Relaxed structures from a DFT study of the aqueous cleavage of the Si-C bond of Si(OH)3-CH3 (a cluster model of a low-k organosilicate) by OH⁻; no further explicit waters

They can include metastable forms and fragments. Learned potentials proposed many of the starting structures.

The reactants' complex (1 C, 7 H, 4 O and 1 Si atoms, charge -1, singlet), relaxed in B3LYP-D4 in a continuum of water:
13
pbc="F F F"
O -0.278 1.318 0.662
Si 0.454 0.008 -0.105
O 1.715 0.638 -1.033
O -0.525 -0.78 -1.07
C 1.198 -0.957 1.305
O -2.821 0.261 -1.716
H -0.848 1.867 0.103
H 2.369 1.165 -0.552
H -3.402 0.114 -0.957
H 1.779 -1.813 0.925
H 1.875 -0.33 1.909
H 0.414 -1.349 1.973
H -1.929 -0.143 -1.443

The products' complex (1 C, 7 H, 4 O and 1 Si atoms, charge -1, singlet), relaxed in B3LYP-D4 in a continuum of water:
13
pbc="F F F"
O -0.832 -1.253 -1.232
Si -0.708 -1.682 0.384
O -1.221 -3.109 0.775
O -1.58 -0.469 1.129
C 0.765 2.014 -0.284
O 0.906 -1.498 0.794
H -0.368 -1.828 -1.857
H -0.295 2.004 -0.58
H -1.342 0.442 0.899
H 1.164 3.035 -0.372
H 1.332 1.338 -0.941
H 0.856 1.673 0.758
H 1.324 -0.666 0.527

An intermediate (1 C, 7 H, 4 O and 1 Si atoms, charge -1, singlet), relaxed in B3LYP-D4 in a continuum of water:
13
pbc="F F F"
O -0.771 -0.745 -1.501
Si 0.255 -0.01 -0.211
O 1.369 -1.277 -0.508
O 0.325 1.436 -1.132
C -1.101 -0.128 1.102
O 1.423 0.645 0.995
H -1.565 -0.223 -1.676
H 1.057 -1.852 -1.222
H 0.843 2.108 -0.667
H -2.091 0.128 0.689
H -1.17 -1.17 1.462
H -0.914 0.512 1.979
H 2.339 0.576 0.69
